DFT results

[HSE12s] MnPSe4 [C2/m], freestanding sheet, 2 layers: calculated VBM–CBM gap = 0.00 eV
[HSE06 hybrid DFT] MnCu2Ga3 [P4/mmm]: calculated VBM–CBM gap = 0.00 eV
[HSE12+SOC] AgAlO2, (100)-cut slab, about 11 Å thick, with Au for the outermost Ag: calculated VBM–CBM gap = 3.24 eV
[DFT-LDA] VCr [Cmmm], (010) surface, 6.2 Å film: calculated VBM–CBM gap = 0.00 eV